Compound  Space group  System  Theory  Result
C6H16B2Cl4N2  P-1  -  rVV10  electron effective mass m* 1.03 m₀
HfZrSn2O8  Pm  -  MS2  computed direct gap Eg,dir 3.293 eV
Pb3S4Sn  P4/mmm  P4/mmm ordering  HSE06  computed energy gap 0.27 eV
BIn3P4  Amm2  using the Ga3BP4 cell parameters  WC  density of states N(E) averaged over approximately EF ± 0.2 eV 0.041 states/eV per atom
Ag2S3SeSnSr  P2_1  -  GW (G₀W₀@r2SCAN)  energy at which optical absorption first reaches 10 per micrometre 2.876 eV; reflectance R at λ = 589 nm 21.70 %; refractive index at 589 nm 2.744; k (589 nm) 0.020; refractive index at 193 nm 2.362; k (193 nm) 1.693
AsSbTe3  C2/m  -  LDA  heat of formation -0.05 eV atom⁻¹
CdHLiSe  R-3m  using the LiZnSeH cell parameters  PBEsol0  computed direct gap Eg,dir 3.844 eV
Cd2Mg3S8Zn3  Cm  at a pressure of 12 GPa  PBEsol  electron effective mass m* 0.22 m₀
Rb2SBr4  I4/mmm  +1.5% shear strain between [100] and [001]  r2SCAN  strain-induced change in total energy 0.182 meV atom⁻¹; σ_shear 0.101 GPa
CaCu2GeSe4  I-4  -  N12-SX  computed direct gap Eg,dir 1.462 eV; median energy of optical transitions 4.862 eV
BiPtSn6  R-3  -  HSE06  density of states N(E) averaged over approximately EF ± 0.2 eV 0.490 states/eV per atom
Mg3STe2  Imm2  -  PET-OMat-S (machine-learned potential)  Voigt–Reuss–Hill shear modulus 14.95 GPa; VRH-averaged elastic modulus E 39.92 GPa; Poisson's ratio νH in the Hill approximation 0.336; longitudinal sound velocity vl (polycrystalline) 4.277 km s⁻¹; S-wave velocity of the polycrystalline material 2.128 km s⁻¹; Debye temperature from elastic wave velocities 228.3 K